[r²SCAN+rVV10] CdBeTiPb2 (P4/nmm, no. 129) (remark: doubtful): magnetic moment per atom = 0.2 Bohr magnetons per atom
[DFT-PBEsol] MnFeNi6 (P4/mmm), -2.4% biaxial strain in the (110) plane: magnetic moment per atom = 1.2 Bohr magnetons per atom
[DFT-r2SCAN] Ca2TiMnBi4 (P-4m2, no. 115) (remark: doubtful): magnetic moment per atom = 0.3 Bohr magnetons per atom
[LDA (VWN)] D03 Fe3Ga (Fm-3m, no. 225), AFM, alternating (110) planes: magnetic moment per atom = 0.0 Bohr magnetons per atom
[DFT (LDA)] AuNi3 (Pmmm, no. 47): magnetic moment per atom = 0.4 Bohr magnetons per atom; vs experiment: Ni0.75Au0.25 (alloy, Fm-3m): saturation moment per atom = 0.32 μB (quenched solid solution, from saturation magnetisation extrapolated to 0 K)
[PBE+U] Li4FeAl3O8 (R-3m, no. 166): magnetic moment per atom = 0.3 Bohr magnetons per atom
[DFT-PBEsol] ScGd (Pm-3m), on the lattice of AgGd: magnetic moment per atom = 3.6 Bohr magnetons per atom
[WC] TiBiAl2O6 (R3, no. 146): magnetic moment per atom = 0.1 Bohr magnetons per atom
[DFT-PBEsol] BaFe2HfO6 (R3), -2.4% biaxial strain in the (0001) plane: magnetic moment per atom = 0.0 Bohr magnetons per atom
[DFT-PBEsol] Cu3Au-type VPt3: magnetic moment per atom = 0.3 Bohr magnetons per atom; vs experiment: saturation moment per atom = 0.0253 μB (Cu3Au type, atomically ordered)
[PBE+U] KMnTiO4 (Pmc21, no. 26): magnetic moment per atom = 0.6 Bohr magnetons per atom
[DFT-r2SCAN] CuIn2SnO6 (P-6m2, no. 187), pressure: 10 GPa: magnetic moment per atom = 0.1 Bohr magnetons per atom
[PBE+U] CoMnO2 (R-3m): magnetic moment per atom = 0.5 Bohr magnetons per atom
[WC] L10 NiPt (P4/mmm, no. 123): magnetic moment per atom = 0.5 Bohr magnetons per atom; vs experiment: NiPt (disordered, Fm-3m): saturation moment per atom = 0.25 μB (disordered, vibrating sample magnetometer)
[DFT-PBEsol] CrH2 (Fm-3m), on the lattice of VH2: magnetic moment per atom = 0.4 Bohr magnetons per atom
[LAK] K3Re2OBr10 (I4/mmm, no. 139): magnetic moment per atom = 0.2 Bohr magnetons per atom